DFT results

According to DFT (r2SCAN), colquiriite-type LiCaGaF₆ has a mean Bader basin volume (Li) of 2.8 Å³, a mean Bader basin volume (Ca) of 12.0 Å³, a mean Bader basin volume (Ga) of 6.4 Å³ and a mean Bader basin volume (F) of 14.6 Å³.